First-principles data

Compound  Space group  System  Functional  Remark  Result  experiment
CuCd  Pm-3m, #221  -  PET-OMat-S (machine-learned potential)  -  atomic volume 16.3 Å³ per atom  -
zinc monoxide  R-3m, #166  cell parameters taken from NiO  WC  -  theoretical Eg 1.42 eV  unstrained ZnO (hexagonal, P63mc): band gap = 3.35 eV
Cd₃PAs  Cmme, #67  -  PET-MAD-S 1.6 (machine-learned potential)  without LO-TO splitting  ω_max(Γ) 260 cm-1  -
W2Ru3  R-3m  -  revTPSS  doubtful: it includes the strain energy of another functional's geometry  formation energy from the elements 0.19 eV/atom  -